First-principles data

According to r2SCAN, W on the Ru site at the coincidence interface between RuAl(110) and Si-terminated 3C-SiC(111) (substituting for Ru 3.4 Å from the interface plane, one solute atom per 1.64 nm², matched at 13:20 surface cells, rotated by 16.1°, SiC strained by 0.8% and -1.3%) (remark: not checked against measurements; an idealized interface, with no sites tried inside the SiC; the host has moments that may be an artifact) has an E_seg vs. substitutional solute in bulk RuAl (E_seg < 0: segregation favored) of -0.04 eV.
At the rev-vdW-DF2 level, decomposition of Al(Me-amd)Cl2* to AlCl2* + Me-amd* on the Al-terminated (10-11) face of Ni2Al3 (Me-amd: N,N'-dimethylacetamidinate) (remark: the barrier may be far too high, as the path may not begin at the reactant's lowest pose) shows an Al-N bond length in the transition state (breaking bond) of 2.64 angstrom, an absolute value of the transition-state imaginary frequency, frozen slab of 63 cm^-1, a net adsorbate charge at the transition state from Bader analysis of -1.72 e and a ZPE correction to the forward barrier of 0.00 eV.
At the PBEsol on rescaled r2SCAN geometries level, a free-standing 2.4 nm thick (0001) film of TaSi2 [#180] (number of atomic layers N = 11) shows an electronic density of states at the Fermi energy, N(E_F) of 0.535 states/(eV atom).
According to HISS, Sr on Hf's site in HfZrO4 [Pc] (net spin 1 μB at charge -1 and 0 μB at charge -2) (remark: one charge is never the lowest (negative U); such barriers missed their lab check, and real ones can be far lower) has a classical barrier for electron capture at charge state -1 (configuration-coordinate diagram) of 1.34 eV and a Marcus barrier for conduction-band electron capture by the -1 charge state of 1.78 eV.
According to optB88-vdW//rev-vdW-DF2, Ir(EtCp)(chd) adsorbed on Ir(100) (chd: 1,3-cyclohexadiene) (remark: the same calculation in rev-vdW-DF2 missed its lab check on binding energies; an adsorbed state has a lower form, perhaps behind a barrier) has a harmonic Gibbs free energy of adsorption at 10 Pa and 200 °C of -0.33 eV, a harmonic Gibbs free energy of adsorption at 10 Pa and 300 °C of -0.05 eV and a harmonic Gibbs free energy of adsorption at 10 Pa and 400 °C of 0.23 eV.
At the r2SCAN level, an ordered alloy with Cr on 1 of 16 Ru sites in Ru [#194] (cell formula Ru15Cr, SG P-6m2, charge 0, tensile axis [0001], other σ_ij = 0) shows a bond length d of the most stretched Ru–Ru pair at a tensile strain of 0% of 2.641 angstrom, a bond length d of the most stretched Ru–Ru pair at a tensile strain of 1% of 2.658 angstrom, a bond length d of the most stretched Ru–Ru pair at a tensile strain of 2.5% of 2.684 angstrom, a bond length d of the most stretched Ru–Ru pair at a tensile strain of 5% of 2.730 angstrom, a bond length d of the most stretched Ru–Ru pair at a tensile strain of 7.5% of 2.792 angstrom and a bond length d of the most stretched Ru–Ru pair at a tensile strain of 10% of 2.904 angstrom.
According to HSE06, interstitial H near the interface of amorphous La2O3 on amorphous SiO2 (1.8 Å into the amorphous La2O3 from interface 2, bonded to 1 O at charge +1, bonded to 3 La at charge -1) (remark: one site in one model; a metastable level; the H stays a proton, with its electrons on the stack's own atoms; not converged with the cell's size; this method missed its lab check; includes rebonding) has a vertical transition level relative to the a-La2O3 valence band maximum, q = -1 → 0 of -0.23 eV, a reorganization energy in the final charge state, q = -1 → 0 of 2.04 eV and a mass-weighted distortion ΔQ (0/-1) of 23.2 amu^½ Å.
At the r2SCAN molecular dynamics level, one impact of a neutral 50 eV Ar atom on H-terminated Si(111) with 7.8 H per nm² replaced by F (polar angle 0°, aim 0.1 Å from highest Si, trajectory clearing F at 1.6 Å above the top by 0.10 Å and Si at the top by 0.10 Å, T_slab = 0 K) (remark: not checked against measurements; the slab is thin for this impact; one trajectory, not a mean) shows a kinetic energy of the reflected argon atom of 0.72 eV, a ratio of outgoing to incoming kinetic energy for scattered argon of 1.4 %, a final polar angle of the scattered Ar atom relative to the surface normal of 29 ° and a θ_scat of reflected Ar (measured from the incident direction) of 151 °.
At the r2SCAN ΔSCF on r2SCAN+rVV10 geometries level, a C atom (bonded to H and 2 C, and to 2 Co of the surface) of intact adsorbed benzotriazole on bare Co(0001) (coverage 1.19 per nm²) (remark: its lab check passed, but had no case like this) shows a C 1s core-level binding energy relative to E_F (calibrated against one experimental peak) of 284.85 eV.
According to r2SCAN+rVV10, BCl3 adsorbed on Ge(110), with one H on each top Ge atom (coverage 0.74 per nm², intact) has a shortest non-bonded adsorbate B to surface H distance of 2.56 angstrom and a largest-magnitude change in B-Cl bond length on adsorption (signed) of 0.003 angstrom.
At the HSE06 on r2SCAN geometries level, an O atom (bonded to 3 In and 1 Ga at 1.81 to 2.62 Å) in amorphous In-Ga oxide (In:Ga = 3:1) (defect-free, quenched sample 5) (remark: such values missed their lab check; a learned potential made the glass; the sign means little, as η is near 1) shows a ¹⁷O NMR quadrupolar coupling parameter C_Q of 2.94 MHz.
At the LDA level, polar orthorhombic Hf0.75Zr0.25O2 with Si substituting for 3.12% of the cations (cell relaxed to zero stress, single Hf23Zr8SiO64 SQS, all units switched together via the tetragonal structure) (remark: not checked against measurements; the tetragonal structure is distorted) shows a polarization switching barrier of 36.5 meV per formula unit, an E_reversed − E_initial (dopants fixed in place) of -1.6 meV per formula unit and a spontaneous polarization P_s (half the switched charge along c) of 51.9 μC/cm2.
According to HSE06 on r2SCAN geometries, an O atom (bonded to 2 In and 1 Ga; 3.11 Å from the defect) at interstitial H (charge -1; as a hydroxyl; nearest metals Ga at 2.3 Å, Ga at 2.3 Å, Zn at 2.8 Å, Zn at 3.0 Å and In at 3.0 Å) in amorphous In-Ga-Zn oxide (In:Ga:Zn = 1:2:1) (remark: such values missed their lab check; a learned potential made the glass; metals trap two of the electrons, and in HSE06 such forms are almost never as stable as charge +1; includes a lasting rearrangement of the glass) has a ¹⁷O NMR quadrupolar coupling parameter C_Q of 4.03 MHz.
At the r2SCAN level, Ag [#225] (under [211] uniaxial tensile stress) shows a lateral strain ε_lat normal to the plane containing the load axis and [01-1] at 1% longitudinal tensile strain of -0.3 %, a lateral strain ε_lat normal to the plane containing the load axis and [01-1] at 2.5% longitudinal tensile strain of -0.7 %, a lateral strain ε_lat normal to the plane containing the load axis and [01-1] at 5% longitudinal tensile strain of -1.5 % and a lateral strain ε_lat normal to the plane containing the load axis and [01-1] at 7.5% longitudinal tensile strain of -2.5 %.
According to r2SCAN ΔSCF, In on Cd's site next to a vacancy of Cd in zinc-blende CdTe [F-43m] (charge -1, atom: Te with 3 Cd at 2.78 to 2.79 Å, 2.6 Å from the defect) (remark: such values missed their lab check, which had only other elements) has a binding-energy shift of the Te 3d photoemission peak from its position in the defect-free material of -0.76 eV, an initial-state contribution to the Te 3d core-level shift relative to the perfect crystal of -0.77 eV and a final-state term of the Te 3d CLS (referenced to the defect-free bulk) of 0.01 eV.
According to HSE06, Cr incorporated on the Al sublattice in 2H-AlN (charge +2, spin 1/2, about Cs symmetry, nucleus: Al with 4 N at 1.87 to 1.98 Å, 3.12 Å from the atom with the most spin) (remark: the isotropic part lacks core polarization) has a ²⁷Al isotropic hyperfine coupling constant of 4.59 MHz and a ²⁷Al dipolar hyperfine coupling b (A_∥ = a_iso + 2b) of 0.56 MHz.